{"formula": "β-indium monoselenide", "sg": "P63/mmc", "xc": "PBEsol+D3(BJ)", "bulk modulus [GPa]": 39, "expt.": "InSe (phase not stated): bulk modulus 24 GPa"}